formula & symmetry & case & functional & remark & core-level Rh 3d binding-energy shift (relative to interstitial Rh at charge -1) [eV] \\
\hline
4H-silicon carbide & P6_3mc, no. 186 & Rh-for-Si substitution, 4H polytype, charge +1, on the Si site with 4 C at 1.89 to 1.90 Å, atom: Rh with 4 C at 1.97 to 2.00 Å, part of the defect & PBEsol ΔSCF on r2SCAN geometries & such values missed their lab check, which had only other elements & 2.43 \\